1. amorphous mixed oxide of indium, gallium and zinc in the atomic proportions 2:3:1, Zn atom (bonded to 4 O; 3.43 Å from the defect) at an O vacancy (charge +2; the missing O was bonded to 1 In and 2 Ga; nearest metals Ga at 2.4 Å, In at 2.5 Å, Ga at 3.4 Å, In at 3.4 Å and Ga at 3.4 Å): LAK on r2SCAN geometries (remark: such values missed their lab check; a learned potential made the glass; includes a lasting rearrangement of the glass) zinc-67 quadrupolar coupling C_Q 15.8 MHz
2. amorphous Ga-Zn oxide (Ga:Zn = 1:5), Zn atom (bonded to 4 O at 1.94 to 2.06 Å), defect-free, quenched sample 7: HSE06 on r2SCAN geometries (remark: such values missed their lab check; a learned potential made the glass) zinc-67 quadrupolar coupling C_Q -15.6 MHz
3. amorphous mixed oxide of indium, gallium and zinc in the atomic proportions 1:1:2, Zn atom (neighbours O at 1.89, 1.91, 1.98 and 2.38 Å; nearest metal Ga at 2.79 Å; 2.49 Å from the defect) at an O vacancy (charge +2; the missing O was bonded to 4 Zn; nearest metals Zn at 2.2 Å, Zn at 2.5 Å, Zn at 2.6 Å, Ga at 3.3 Å and Ga at 3.6 Å): HSE06 on r2SCAN geometries (remark: such values missed their lab check; a learned potential made the glass) zinc-67 quadrupolar coupling C_Q 42.0 MHz, electric field gradient asymmetry parameter 0.42
4. a-In-Zn-O (cation ratio In:Zn = 2:1), Zn atom (bonded to 4 O; 3.20 Å from the defect) at interstitial H (charge +1; as a hydroxyl; nearest metals In at 2.6 Å, Zn at 2.6 Å, In at 2.7 Å, In at 2.7 Å and In at 3.0 Å): HSE06 on r2SCAN geometries (remark: such values missed their lab check; a learned potential made the glass; includes a lasting rearrangement of the glass) zinc-67 quadrupolar coupling C_Q 19.4 MHz